* amorphous oxide of Ga and Zn in the atomic ratio 5:1, O atom (bonded to 2 Ga and 1 Zn; 3.36 Å from the defect) at interstitial H (charge -1; as a hydroxyl; nearest metals Ga at 2.4 Å, Ga at 2.5 Å, Ga at 2.6 Å, Ga at 2.6 Å and Ga at 2.9 Å): r2SCAN (remark: not checked against measurements; a learned potential made the glass; metals trap two of the electrons; includes a lasting rearrangement of the glass; without the cell's charged background, about 0.2 eV higher per unit of positive charge; with the core hole its sign may differ) initial-state O 1s binding-energy shift (relative to its element's mean in the defect-free film) 0.19 eV, initial-state O 1s binding-energy shift (relative to the same atom without the defect) 0.02 eV
* MoH2Cp2 adsorbed on Mo(110) precovered with 1.7 (Cp) per nm², 1.75 nm² cell: RPBE//rev-vdW-DF2 (remark: the same calculation in rev-vdW-DF2 missed its lab check on clean surfaces; an adsorbate's ring lies on the surface, and has nearly left its metal; an adsorbed state may be short-lived; it may split as it lands) change in adsorption energy from the clean surface (positive if weaker) 1.03 eV
* gaseous PdS, name: palladium monosulfide: binary-encounter-Bethe (BEB) theory on G0W0 levels//ωB97X-D3(BJ) (remark: not checked against measurements) electron-impact ionization rate coefficient (Maxwellian electrons, kT = 2 eV) 6.7e-16 m³/s, electron-impact ionization rate coefficient (Maxwellian electrons, kT = 3 eV) 4.3e-15 m³/s, electron-impact ionization rate coefficient (Maxwellian electrons, kT = 5 eV) 2.2e-14 m³/s, electron-impact ionization rate coefficient (Maxwellian electrons, kT = 10 eV) 9.3e-14 m³/s
* tetragonal niobium trialuminide [I4/mmm, No. 139], vacancy-O pair (v_{Nb}–O_{i}), Strukturbericht D0_22: LAK + defect scattering theory (remark: not checked against measurements; only the initial slope, as a whole at.% may add far less) residual resistivity in the dilute limit (averaged over directions) 119 μΩ cm per at.%
* zincblende gallium monoarsenide [F-43m, No. 216], vacancy-Zn pair (v_{As}–Zn_{Ga}), total magnetic moment 0 μB for q = +2 and 1 μB for q = +1: r2SCAN (remark: one charge is never the lowest (negative U); such values missed their lab check) emission width at 0 K (electron capture at charge +2) 0.12 eV
* amorphous Ta2O5 surface at a coverage of 4.7 OH per nm², N atom (in C8H20N2OTa; bonded to C and Ta) of the adsorbed product of the step O-Ta(NtBu)(NEt2)2* + H2O → O-Ta(NtBu)(NEt2)(OH)* + HNEt2 (earlier: Ta(NtBu)(NEt2)3 binds at O-H and loses NEt2 as HNEt2), at a coverage of 0.79/nm²: HSE06 ΔSCF on r2SCAN+rVV10 geometries (remark: not checked against measurements; one small patch, and a learned potential made the glass; the surface is metastable, as it has a lower form; the product may have lower forms) core-level N 1s binding-energy shift (relative to N bonded to C and Ta in gaseous Ta(NtBu)(NEt2)3) 0.11 eV
* corundum (aluminum(III) oxide), Ni in an interstitial position, total magnetic moment 1 μB for q = +3 and 2 μB for q = +2: HISS mass-weighted displacement ΔQ between the charge states (+3/+2) 1.45 amu^½ Å, largest displacement of an atom between the charge states (+3/+2) 0.13 Å
* amorphous oxide of In and Ga in the atomic ratio 2:1, O atom (bonded to 4 In at 2.15 to 2.32 Å), defect-free quenched configuration #4: HSE06 on r2SCAN geometries (remark: such values missed their lab check; a learned potential made the glass) quadrupole coupling C_Q of ¹⁷O -1.79 MHz
* cubic cobalt disilicide [Fm-3m, No. 225], isolated 1.13 nm thick (110) slab, 6 atomic planes, ordered array of 5 Cl adatoms per nm² on the upper surface, at 300 K, current flow in the [1-10] direction: r2SCAN (remark: not checked against measurements) ballistic conductance per width 8.34 G₀/nm, ballistic conductance per cross-sectional area 0.573 ×10¹⁵ S/m², ratio to the bulk's ballistic conductance per area 0.718, ratio to the bulk's conductivity (at the same constant relaxation time) 0.536, ratio to the clean film's ballistic conductance (along the same crystal direction) 0.883
* hydroxylated monoclinic HfO2(-111) slab carrying 2.3 bridging and 2.3 terminal OH groups per square nanometer, band of the Hf-O stretch of OH bonded to two Hf (mixed with the bend of OH bonded to two Hf; the higher in wavenumber of 2 such; one mode per cell) at the reacting site before the step O-H* + O-Hf(OH)3* → (O)2Hf(OH)2* + H2O (earlier: HfCl4 binds at O-H and loses Cl as HCl, then H2O replaces the grafted group's Cl with OH, releasing HCl (three times)), cell area 1.3 nm²: r2SCAN+rVV10 (remark: such values missed their lab check in r2SCAN+rVV10; less sure, as it couples to atoms that were held) harmonic wavenumber 510 cm-1
* gaseous Fe(C17H23)2 (C17H23 has SMILES Cc1ccc(C)[c-]2c(C(C)C)cc(C(C)C)c12), from the crystal with space group P-1, 4 formula units per primitive cell: rev-vdW-DF2 dipole moment 0.70 D, mean Fe-C bond length 2.075 Å
* bare Ge(100), with buckled dimers (p(2×2)), C atom (in C6H18HfN3; bonded to 3 H and N; C-N 1.46 Å; one of 4 alike) of the adsorbed product of the step Hf(NMe2)3* → Hf(NMe2)2* + NMe2* (earlier: Hf(NMe2)4 dissociates at its bond to NMe2), coverage 0.78 per nm²: r2SCAN+rVV10 (remark: the product may have lower forms) shortest bond length C-H 1.09 Å, longest bond length C-H 1.10 Å, height above the adsorbate-free surface's top heavy atom 2.2 Å
* O-vacancy defect near the interface of an amorphous La2O3 film on amorphous HfO2, site in the amorphous HfO2 film, 3.2 Å off interface 1, CN = 4 (Hf): HSE06 (remark: one site in one model; a metastable level; the glass itself may hold the carrier; the defect moves or rebonds away from this site; not converged with the cell's size; a lower structure may be missing; this method missed its lab check) transition level above valence band of amorphous La2O3 (+2/+1) 4.52 eV, transition level below conduction band of amorphous La2O3 (+2/+1) 0.20 eV, transition level above valence band of amorphous HfO2 (+2/+1) 5.20 eV, transition level below conduction band of amorphous HfO2 (+2/+1) 0.35 eV
* amorphous oxide of Ga and Zn in the atomic ratio 1:2, O atom (neighbours Ga at 1.83 Å (which has 4 O), Zn at 2.03 Å (4 O), Zn at 2.03 Å (4 O), Zn at 2.11 Å (5 O)), quenched sample no. 3, free of defects, convolved with a 1 eV broadening function, energies calibrated on the observed peak of ZnO: LAK with a full core hole on r2SCAN geometries (remark: not checked against measurements; a learned potential made the glass) peak cross-section of the O K-edge absorption (1st of 2 peaks) 1.16 Mb, peak cross-section of the O K-edge absorption (2nd of 2 peaks) 0.46 Mb
* Cl_O in amorphous In-Ga oxide (In:Ga = 3:1), site average: HISS (remark: a learned potential made the glass; not checked against measurements; the sites that gave a value needn't be typical; some of the neutral vacancies are shallow in r2SCAN, and may ionise in a larger cell) Fermi level, counted upwards from the conduction band minimum, at which the ion takes two electrons and parts into a neutral O vacancy and a distant ion (charge +1) 0.65 eV
* acac loss from adsorbed Ru(acac)2(CO)2, giving Ru(acac)(CO)2* and acac*, over Ru(0001) at a precoverage of 5.0 CH3 per nm², 1.59 nm² cell, acac: acetylacetonate: harmonic transition-state theory on optB88-vdW//rev-vdW-DF2 (remark: the same calculation in rev-vdW-DF2 missed its lab check on clean surfaces' barriers; any barrier to entering the layer is left out; may be too fast, as any rise to the separated fragments isn't counted) log10 of the reaction probability per collision from the gas (300 °C, if the layer doesn't block it) -3.9